Computed values

Task: estimate the r2SCAN meta-GGA result for Na6CuF12 (R-3).
Answer: formation enthalpy -2.2 eV per atom

Task: estimate the r2SCAN+rVV10 result for AgSc5Se8 (F-43m).
Answer: formation enthalpy -1.7 eV per atom

Q: What does r2SCAN+U give for buetschliite-type K2Mn(SeO3)2?
A: The formation enthalpy is -1.6 eV per atom.

Q: What does r2SCAN meta-GGA give for Ti2Ni2Cu2GaAl (P-4m2)?
A: The formation enthalpy is -0.5 eV per atom.

Q: What does r2SCAN meta-GGA give for Sc2Co17 (R-3m)?
A: The formation enthalpy is -0.1 eV per atom.

Task: estimate the r2SCAN meta-GGA result for Li6Sb2S7 (C2/m).
Answer: formation enthalpy -1.0 eV per atom

Task: estimate the r2SCAN meta-GGA result for LiCuBr2 (I-42d).
Answer: formation enthalpy -1.0 eV per atom

Q: What does r2SCAN meta-GGA give for PrRuSi2 (P21/m)?
A: The formation enthalpy is -0.9 eV per atom.

Task: estimate the r2SCAN meta-GGA result for La2Ag3Sn2 (C2/m).
Answer: formation enthalpy -0.5 eV per atom

Q: What does r2SCAN+rVV10 give for K2Cr2GeSe6 (C2/m)?
A: The formation enthalpy is -0.9 eV per atom.

Q: What does r2SCAN meta-GGA give for Mg4RhIrGe2 (P-6m2)?
A: The formation enthalpy is -0.5 eV per atom.

Q: What does r2SCAN+rVV10 give for C10H8BrS8 (C2/c)?
A: The formation enthalpy is 0.1 eV per atom.